HSE06 run on alpha-Al2O3, Ge on the Al site neighboring C on the O site, charge +1, spin 1, about C1 symmetry, nucleus: O with 4 Al at 1.86 to 2.04 Å, 2.57 Å from the atom with the most spin finished: net p spin on the atom (in its PAW sphere) = 0.060 electrons
HSE06 run on HfO2 (Pca2_1), Sc on the Hf site neighboring F on the O site, charge -1, spin 1/2, on the O site with 3 Hf at a mean 2.10 Å, about C1 symmetry, nucleus: O with 4 Hf at 2.11 to 2.25 Å, 2.25 Å from the atom with the most spin (remark: this charge is never the stable one; the electron may be partly the host's own) finished: net p spin on the atom (in its PAW sphere) = 0.025 electrons